r2SCAN gives an In atom (bonded to 5 O; to 6 O without the defect; 2.75 Å from the defect) at interstitial H (charge -1; as a hydroxyl; nearest metals Ga at 2.4 Å, In at 2.5 Å, In at 2.7 Å, In at 2.7 Å and In at 2.8 Å) in amorphous In-Ga-O with In:Ga = 2:1 (remark: not checked against measurements; a learned potential made the glass; metals trap two of the electrons, and in HSE06 such forms are almost never as stable as charge +1; without the cell's charged background, about 0.2 eV higher per unit of positive charge; with the core hole its sign may differ) an initial-state In 1s core-level binding energy shift relative to the In average in the defect-free film of 0.23 eV and a ΔEB(In 1s, initial state) with respect to the same site in the defect-free cell of 0.23 eV.
r2SCAN gives an In atom (bonded to 6 O; 3.31 Å from the defect) at interstitial H (charge -1; as a hydroxyl; nearest metals Ga at 2.3 Å, Ga at 2.5 Å, In at 2.5 Å, Ga at 2.9 Å and In at 3.0 Å) in amorphous In-Ga-O with In:Ga = 1:2 (remark: not checked against measurements; a learned potential made the glass; metals trap two of the electrons, and in HSE06 such forms are almost never as stable as charge +1; includes a lasting rearrangement of the glass; without the cell's charged background, about 0.2 eV higher per unit of positive charge; with the core hole its sign may differ) an initial-state In 1s core-level binding energy shift relative to the In average in the defect-free film of -0.37 eV and a ΔEB(In 1s, initial state) with respect to the same site in the defect-free cell of 0.28 eV.